{"compound": "NaInGe₂O₆", "space_group": "C2/c", "method": "r²SCAN", "density [g/cm³]": 5.01, "energy above competing phases [meV/atom]": -18, "cohesive energy [eV/atom]": 4.74}
{"compound": "BaNbO₂N", "space_group": "P4mm", "method": "PBEsol, of the electrons alone, at long wavelengths", "refractive index": 2.498, "birefringence": 0.069}